Simulation summary

transition-state theory on HSE06-D3(BJ)//r²SCAN+rVV10 run on OH-terminated amorphous SiO₂ (4.1 OH nm⁻²), reaction C2H3O2* + H* → AcOH at a full inhibitor layer of acetic acid (bound by AcOH + OH* → C2H3O2* + H2O; 3.4 per nm²), 1.45 nm² periodic slab model (remark: r2SCAN+rVV10 missed its lab check on layers' densities and losses; one patch of a glass that a learned potential made; the loss may only thin the layer; the slab has a lower form) finished: log10 of the net rate per site in s⁻¹, ignoring competing reactions (150 °C) = -4.5, log10 of the net rate per site in s⁻¹, ignoring competing reactions (250 °C) = -1.2, log10 of the net rate per site in s⁻¹, ignoring competing reactions (350 °C) = 1.1, log10 of the net rate per site in s⁻¹, ignoring competing reactions (450 °C) = 2.8